Simulation summary

[GGA-PBEsol] InAl3P4 (space group Pm), at 1.5 GPa: average electron effective mass = 0.31 m_e
[r²SCAN] titanium(IV) oxide (space group P3221, trigonal), under biaxial strain of +1.6% in the (0001) plane: average electron effective mass = 1.20 m_e [experiment: unstrained TiO2 (anatase, I41/amd): electron mass 1 m_e (single crystal)]
[GGA-PBE] SrLuGaO4 (space group I4mm): average electron effective mass = 0.33 m_e
[r²SCAN] ordered Ba0.5Sr0.5FCl (space group Imma, orthorhombic): average electron effective mass = 0.56 m_e
[AM05] ordered Hf0.5Ti0.5O2 (space group Pmc21, orthorhombic), biaxially strained by +1.5% in the (100) plane, cell otherwise fixed: average electron effective mass = 1.24 m_e
[r²SCAN] silicon(IV) oxide (space group Cmcm, orthorhombic): average electron effective mass = 0.63 m_e [experiment: SiO2 (amorphous): electron mass 0.5 m_e (film, tunnelling effective mass, thermally grown thin oxide, Fowler-Nordheim tunnelling)]
[GGA-PBEsol] InGaO3 (space group R-3): average electron effective mass = 0.18 m_e
[r²SCAN] cadmium metasilicate (space group Pmn21, orthorhombic), at the lattice parameters of ZnSiO3: average electron effective mass = 0.46 m_e
[rSCAN] Ag4FCl3 (space group P4/mmm, tetragonal): average electron effective mass = 0.31 m_e
[GGA-PBE] BaGa2ZrO6 (space group P4/mmm, tetragonal), at the lattice parameters of BaAl2ZrO6: average electron effective mass = 0.58 m_e
[r²SCAN+rVV10] ordered AlTe0.5Se0.5 (space group R3m, rhombohedral): average electron effective mass = 0.37 m_e
[GGA-PBE] In2GeHfO7 (space group Cm, monoclinic): average electron effective mass = 0.36 m_e
[GGA-PBEsol] fluorite-type strontium difluoride, biaxially strained by +1.6% in the (110) plane, cell otherwise fixed: average electron effective mass = 0.51 m_e
[r²SCAN] yttrium orthotantalate (space group P-4m2, tetragonal) (remark: doubtful): average electron effective mass = 0.74 m_e
[GGA-PBEsol] InScAl4N6 (space group P3m1, trigonal): average electron effective mass = 0.37 m_e
[GGA-PBE] SbFeO3 (space group P4mm, tetragonal) (remark: not the ground state; doubtful): average electron effective mass = 1.46 m_e
[r²SCAN] ordered Ge0.5Si0.5O2 (space group Pmn21, orthorhombic), [001]–[100] shear strain: +4.5%: average electron effective mass = 0.40 m_e
[PW91] thallium tetrafluoroaluminate (space group I4/mcm, tetragonal), biaxially strained by +1.5% in the (110) plane, cell otherwise fixed: average electron effective mass = 0.54 m_e
[rev-vdW-DF2] Ca2LuTaO6 (space group P4/mmm, tetragonal) (remark: doubtful): average electron effective mass = 0.46 m_e
[GGA-PBEsol] tungstia (space group P21/c, monoclinic): average electron effective mass = 0.66 m_e
[AM05] Ag3AsO3 (space group R3c, rhombohedral), under biaxial strain of +1% in the (0001) plane (remark: doubtful: the k-points may have missed a band edge, or a crossing of bands): average electron effective mass = 1.22 m_e
[PBE+D3(BJ)] In5AlP4As2 (space group Cm), +1% biaxial strain in the (001) plane: average electron effective mass = 0.04 m_e
[RPBE] Al3PAs2 (space group I-4m2, tetragonal) (remark: doubtful): average electron effective mass = 0.34 m_e
[LDA] 4H-ZnS (space group P63mc): average electron effective mass = 0.17 m_e [experiment: ZnS (phase not stated): electron mass 0.28 m_e (300 K)]